When AuAgCl6 (P312) (+0.75% biaxial strain in the (0001) plane) is calculated with PBEsol, the E(ε) − E(0) is 0.240 meV atom⁻¹ and the ⟨σ∥⟩ (tension positive) is 0.325 GPa.